DFT results

Crystal & Space group & System & Theory & Remark & Result \\
\hline
chlorine incorporated in place of oxygen in a low-density amorphous InGaZnO$_{4}$ network (mass density 5.24 g/cm³) & - & on a threefold-coordinated O site with Ga (1.81, 1.86 Å) and Zn (2.00 Å) neighbors in the pristine host & DD-PBE0 & a learned potential made the glass; not checked against measurements; one site in one model & reaction energy E$_{r}$ for occupying the vacant O site from ½Cl$_{2}$ (charge state going from 0 to +1, electron chemical potential at the CBM, negative if downhill) -1.34 eV; reaction energy E$_{r}$ for occupying the vacant O site from ½Cl$_{2}$ (charge state going from +2 to +1, electron chemical potential at the CBM, negative if downhill) -3.52 eV \\
low-cristobalite SiO$_{2}$(101) with 4.9 F per nm² & - & ligand transfer F* + AlCl(CH3)2 → Cl* + AlF(CH3)2, which hands Cl to a top Si atom (originally bonded to 3 O and 1 F), surface unit cell of 1.63 nm² & HSE06-D3(BJ)//r2SCAN+rVV10 & not checked against measurements; the by-product is still bonded & reaction energy from the separated reactants to the adsorbed products, before desorption 0.01 eV; desorption energy (E$_{des}$) of the gas-phase product 0.26 eV \\
Al(CH$_{3}$)F$_{2}$* → Al(CH$_{3}$)F* + F* on Ru(0001) & - & - & optB88-vdW//rev-vdW-DF2 & this method puts whole depositions too far uphill & ΔE$_{rxn}$ (species adsorbed separately) 0.86 eV \\
Si & Fd$\bar{3}$m & interstitial N at the 90° Shockley partial, Burgers vector 1/6⟨112⟩, line along ⟨110⟩, glide plane (111), core structure: glide set, with the single-period reconstruction, one defect per 15.4 Å of line & dielectric-dependent r2SCAN hybrid on r2SCAN geometries & the same calculation in r2SCAN missed its lab check & E$_{b}$ to the dislocation (q = 0, E$_{b}$ > 0 attractive) 2.30 eV \\
clean monoclinic HfO$_{2}$(001) & - & ordered monolayer of the thiol C2H6S (R-SH → RS* + H*, R = ethyl, H* on a surface anion), 1-molecule cell, 3.79 molecules/nm² & r2SCAN+rVV10 on rev-vdW-DF2 geometries & not checked against measurements & reaction energy per molecule relative to the uncoated surface and gas-phase molecules (negative = favorable) -1.82 eV \\
clean (110) surface of molybdenum & - & reaction MoCp2H2 → C10H11Mo* + H* (by C-H scission; MoCp2H2 = bis(cyclopentadienyl)dihydridomolybdenum) at a full inhibitor layer of bis(dimethylamino)dimethylsilane (bound by SiMe2(NMe2)2 → SiC6H17N2* + ½ H2; 2.0 per nm²), 1.54 nm² surface unit cell & r2SCAN+rVV10 & not checked against measurements; the inhibitors move aside, over an unknown barrier; the top may be a constrained point on the way into the layer & TS energy relative to separated reactants 0.78 eV; shift of the transition-state energy by the inhibitor, inhibited less uninhibited surface, each at its best site 3.88 eV \\
nucleophilic cleavage by F⁻ of the Si–N bond in the Si(NH$_{2}$)F$_{2}$-NH$_{2}$ cluster model of Si3N4 in aqueous media & - & 1 M etchant, 3 more waters treated explicitly, associative channel, distinct from the lowest-lying path found & LC-ωPBE-D3(BJ)/SMD//B3LYP-D4 & this method missed its lab check; ωB97M-V's Si-N barriers are far below those from measured etch rates & Gibbs free energy of activation ΔG‡ at 25 °C for the greatest climb from the reactants or any previously reached minimum 50.6 kJ/mol \\
wurtzite GaN & P63mc & F on N's site next to F on N's site, charge 0 & r²SCAN & such values missed their lab check, which had only other elements & Ga 2p binding energy shift relative to defect-free bulk in the initial-state approximation (single atom 1.9 Å from the defect centre) -0.01 eV; initial-state Ga 2p core-level shift (CLS) in binding energy vs. pristine bulk, mean over 2 atoms 2.4 Å from the defect centre 0.62 eV; Ga 2p binding energy shift relative to defect-free bulk in the initial-state approximation (single atom 2.5 Å from the defect centre) 0.30 eV; Ga 2p binding energy shift relative to defect-free bulk in the initial-state approximation (single atom 2.7 Å from the defect centre) 0.54 eV; initial-state Ga 2p ΔBE referenced to the defect-free host (1 atom, distance to defect center 3.4 Å, algebraic minimum over 2 nonequivalent sites at that distance) -0.06 eV; initial-state Ga 2p core-level shift (CLS, binding-energy scale) from pristine bulk for one atom in the shell 3.4 Å from the defect center, higher in value of the shell's 2 site classes 0.04 eV \\
Ge-H bond cleavage in GeH(SiH$_{3}$)(OH)-H (SiGe cluster model) by aqueous OH⁻ & - & 3 additional explicit H₂O, etchant at 1 mol L⁻¹, associative reaction path & PBE0-D3(BJ)/SMD//B3LYP-D4 & this method missed its lab check; rough, as its top isn't a saddle; ωB97M-V's barriers for Ge and SiGe are far above those from measured etch rates & Gibbs free energy of activation ΔG‡ at 25 °C for the greatest climb from the reactants or any previously reached minimum 100.9 kJ/mol; log10(k$_{Eyring}$/s⁻¹) per bond at 25 °C with 1 mol/L etchant -4.9 \\
clean GaN(0001)-(2×2) with Ga adatoms & - & neutral C atom on N's site, surface cell area 1.05 nm² & RPBE//r2SCAN+rVV10 & r2SCAN+rVV10 missed its lab check; the polar slab has an unscreened field & subsurface segregation energy from layer 6 to layer 2, negative if favored -0.64 eV; energy of the atom in the fourth layer relative to the sixth layer -0.29 eV \\
p(2×2)-O/Ir(111) (0.25 ML, fcc hollow) & - & Cl atom (in Cl2Si; bonded to Si, and to Ir of the surface) of reacted SiHCl3 (split into Cl2Si (on Ir and O), H (on O) and Cl (on Ir)), surface coverage 0.98 nm⁻² & r2SCAN ΔSCF on r2SCAN+rVV10 geometries & its lab check passed, but had no case like this; other products may be lower & Fermi-referenced Cl 2p3/2 XPS binding energy calibrated to a single measured peak 198.92 eV \\
N monovacancy near the interface of h-BN-capped monolayer WSe$_{2}$ & - & 1.9 Å into the h-BN from interface 1, total charge +2, reaction: H in the N vacancy → the vacancy + H on a nearby anion & HSE06+D3(BJ) & one path at one site in one model; not checked against measurements & forward reaction barrier 1.68 eV; reverse energy barrier 1.52 eV; reaction energy 0.16 eV \\
α-Si$_{3}$N$_{4}$ & P31c & $\mathrm{B_{i}}$, each chemical potential set to the energy per atom of the pure element & r2SCAN with HSE06 band edges & a lower state may be missing; the guest may have taken a host atom's site; not checked against measurements & formation energy with the Fermi level at midgap 5.37 eV; favored charge state for the Fermi level at the gap center 1 e \\
H at an interstitial site in amorphous In-Ga-Zn oxide (In:Ga:Zn = 1:2:1 at. ratio) & - & sample mean & DD-PBE0 + transition-state theory with r2SCAN prefactors & a learned potential made the glass; the activation energy is too high, to judge by measurements & log₁₀ D$_{q}$ (cm² s⁻¹), q = +1, at 100 °C -19.1; log₁₀ D$_{q}$ (cm² s⁻¹), q = +1, at 200 °C -15.4; log₁₀ D$_{q}$ (cm² s⁻¹), q = +1, at 300 °C -12.9; log₁₀ D$_{q}$ (cm² s⁻¹), q = +1, at 400 °C -11.2 \\
second transition state in the aqueous cleavage of the Si-O bond of Si(OH)3-OAl(OH)2(H2O) (a cluster model of a silicate of Al) by OH⁻ & - & 3 further explicit waters, etchant at 1 mol/L, associative path; at this point: Si-O breaks & B3LYP-D4/C-PCM & - & Si-O bond distance (bond to the leaving group) 2.259 Å; magnitude of the imaginary wavenumber 153 cm⁻¹ \\
interstitial O in a stack of monoclinic ZrO2(010) between TiN(001) electrodes with 5.5 more O per nm² & - & 8.1 Å from the electrode's outer plane at interface 1, in the monoclinic ZrO2, 9.2×10¹³ per cm² & r²SCAN & one site in one model; a lone defect's would differ; only one void was searched; not checked against measurements & formation energy with E$_{F}$ at the electrode Fermi level, relative to O$_{2}$ molecules -0.74 eV \\
gas-phase dissociative ionization e⁻ + SnMe(NH2) → SnMe⁺ + NH2 + 2 e⁻ & - & - & PBE0-D3(BJ)//ωB97X-D3(BJ) & not checked against measurements & thermodynamic threshold energy at 0 K 9.93 eV \\
reaction Ni(iPr-dad)2(g) + 6 SiH2Cl2(g) → NiSi2(s) + iPr-dad(g) + 4 SiHCl3(g) + CH3CHCH2(g) + CH2CCH2(g) + 2 HCN(g) + 6 H2(g) & - & iPr-dad: 1,4-diisopropyl-1,4-diazabutadiene & ωB97M-V with measured sublimation enthalpies and rev-vdW-DF2's formation energy of the solid & this method missed its lab check & reaction enthalpy ΔH at T = 298 K 3.44 eV \\
Al1 B2 & P6/mmm & r²SCAN geometry & r²SCAN & - & average Fermi velocity 15.8 ×10⁵ m/s \\
amorphous indium-zinc oxide (1:3 In:Zn) & - & O atom (bonded to 1 In and 3 Zn; 3.89 Å from the defect) at an O vacancy holding one H (charge +1; as H on metal; the missing O was bonded to 1 In and 3 Zn; nearest metals Zn at 1.7 Å, In at 2.1 Å, Zn at 2.2 Å, Zn at 2.5 Å and Zn at 3.1 Å) & HSE06 on r2SCAN geometries & such values missed their lab check; a learned potential made the glass & nuclear quadrupole coupling constant C_Q of ¹⁷O 2.66 MHz \\
rutile GeO2 & P42/mnm & Hf on Ge's site, neutral & GGA-PBEsol & - & Hf–O interatomic distance (4 closest O neighbours) 2.02 Å; Hf–O stretching force constant for the 4 nearest O neighbors 10.3 eV/Å²; 5th to 6th shortest Hf–O interatomic distance 2.03 Å; radial spring constant between hafnium and the 5th to 6th closest oxygen atoms 9.1 eV/Å² \\
CF$_{2}$C(O)CC(CF$_{3}$)O* dissociation into CC(CF$_{3}$)O* and CF$_{2}$CO* on Rh(211) & - & - & r2SCAN+rVV10//rev-vdW-DF2 & not checked against measurements; the slab's lower magnetic state isn't used & ΔE$_{rxn}$ (species adsorbed separately) -0.94 eV \\
gas-phase oxidative insertion of Rh(acac) into SiH$_{4}$ to give RhH(SiH$_{3}$)(acac) & - & acac: acetylacetonate & ωB97X-D3(BJ) & - & second reactant's reacting Si–H bond length 1.48 Å; Mayer's bond order for the reacting silicon-hydrogen bond in the second-listed reactant 0.96; Hirshfeld partial charge on the Si atom of the second reactant 0.29 e \\